With optPBE-vdW, we obtain for a Li_Na center in Na2ZnSn2S6 [Fdd2, orthorhombic] (1/8 substitution) (remark: doubtful: it includes the strain energy of another functional's geometry) a substitution energy of 0.08 eV.
With PET-OMAD-S (machine-learned potential), we obtain for Ta2Sn [I4/mmm, tetragonal] a formation energy of -0.02 eV/atom.
Calculations on the (110) MnCo3Al4 surface [P4/mmm, tetragonal] (thickness t = 4.0 Å) with WC (remark: doubtful: it includes the strain energy of another functional's geometry) yield a surface energy of 2.48 J/m2.
With HSE06 hybrid DFT, we obtain for a Se_S^{×} center in ordered PbS0.25Se0.25Te0.5 [P2/m, monoclinic] (32-atom supercell) a calculated widest gap near the Fermi level of 0.995 eV and a calculated gap between filled and empty levels of 0.995 eV.